Calculated properties

According to r2SCAN meta-GGA, InAlO₃ in P6₃/mmc has a calculated density of 5.80 g/cm3, an energy relative to the most stable decomposition products of 32 meV atom⁻¹ and an atomisation energy per atom of 5.45 eV/atom.